DFT results

compound & symmetry & system & method & result \\
\hline
L12 AgCu3 & Pm-3m & - & r²SCAN & volume 12.9 Å³ per atom \\
CsBaSrO$_{6}$I & R3 & - & r²SCAN & shear modulus (Hill average) 23.66 GPa; Young's modulus (Hill average) 61.85 GPa; elastic constant C11 88.91 GPa; elastic constant C12 29.66 GPa; elastic constant C13 34.24 GPa; elastic constant C33 110.3 GPa \\
SnGeSi$_{4}$ & I$\bar{4}$m2 & +1.2% [110]/[001] shear strain & r²SCAN & lowest optical phonon at the zone centre (negative if imaginary) 85.39 cm⁻¹ \\
Fr2PdH6 & Fm-3m & at 3 GPa & GGA-PBEsol & static permittivity 5.6 \\
LiMgHgSb & F-43m & on the lattice of LiMgHgBi & HSE & computed band gap 0.45 eV \\
LaPd4Zn2 & I4/mmm & - & PET-OMat-S (machine-learned potential) & elastic constant C44 23.95 GPa; Poisson's ratio (Hill average) 0.383; longitudinal speed of sound in a polycrystal 3.947 km/s; transverse speed of sound in a polycrystal 1.718 km/s; elastic Debye temperature 221.9 K \\
ilmenite-type MgTiO$_{3}$ & - & under uniaxial strain of -1.5% in the [0001] direction & rigid-ion Morse (force field) & energy relative to the unstrained cell 1.796 meV/atom; uniaxial stress, positive in tension -3.617 GPa \\
BaHfN$_{2}$ & P4/nmm & - & r²SCAN & volume 17.9 Å³ per atom \\
ordered CoSn$_{0.25}$Ge$_{1.75}$ & P$\bar{4}$3m & - & DFT-LDA & energy of formation -0.21 eV per atom \\
MgAgZn & I4mm & - & PET-OMAD-S (machine-learned potential) & volume 16.5 Å³ per atom \\
In$_{2}$Al$_{2}$NP$_{3}$ & Amm2 & - & GGA-PBEsol & lowest optical phonon at the zone centre (negative if imaginary) 48.71 cm⁻¹ \\
HfTi2PtS8 & C2/m & - & MVS & computed band gap 0.48 eV \\